Calculated properties

Within ωB97M-V//ωB97X-D3(BJ), H loss from C2H3Cl⁺ to give CH2CCl⁺ in the gas phase (parent molecule: chloroethylene) (remark: not checked against measurements) is found to have a fragmentation energy at 0 K of 2.90 eV.